Simulation summary

| crystal | case | method | remark | elastic constant C44 [GPa] | elastic constant C55 [GPa] | elastic constant C66 [GPa] |
|---|---|---|---|---|---|---|
| magnesium-doped Hf0.5Zr0.5O2 in the polar Pca2_1 phase, Mg on 6.25% of cation sites with compensating V_O on 3.12% of O sites | (001)-oriented film, ε = -2% (biaxial), one Hf15Zr15Mg2O62 special quasirandom structure, monodomain, x1 along the long cell axis, x3 along P referenced to fluorite | DFT (r2SCAN) | not checked against measurements | 73 | 81 | 113 |
| In/Ta co-substituted Pca2₁ HfO2 (In on 12.5% of cation sites, Ta on 12.5% of cation sites) | 0 GPa, Hf24In4Ta4O64 quasirandom supercell, single configuration, single domain, 1-axis on the long axis, 3-axis on the polarization vector as defined from cubic fluorite | DFT (PBEsol) | not checked against measurements | 86 | 82 | 121 |
| scandium-doped HfO2 in the polar Pca2_1 phase, Sc on 6.25% of cation sites with compensating V_O on 1.56% of O sites | (001)-oriented film, ε = 0% (biaxial), one Hf30Sc2O63 special quasirandom structure, monodomain, x1 along the long cell axis, x3 along P referenced to fluorite | DFT-LDA | not checked against measurements | 89 | 94 | 131 |
| La:ZrO2 (polar Pca2_1, 12.5% cation substitution, dopants clustered on adjacent sites, compensating vacancies on 3.12% of O sites) | fully relaxed Zr28La4O62 supercell, single-domain, x_1 along the long axis and x_3 along P, with P referenced to fluorite | DFT (r2SCAN) | not checked against measurements; the polar phase is strongly distorted | 62 | 19 | 83 |